DFT results

gas-phase EI fragmentation SF₃Cl + e⁻ → [SF₃]⁺ + Cl + 2e⁻ | r2SCAN-D4//ωB97X-D3(BJ) (remark: not checked against measurements) | minimum energy thermochemically required for the reaction at 0 K 10.88 eV
gas-phase dissociative electron attachment e⁻ + SrCp2 → SrCp⁻ + Cp | B2GP-PLYP-D3(BJ)//ωB97X-D3(BJ) (remark: not checked against measurements) | minimum energy thermochemically required for the reaction at 0 K 3.18 eV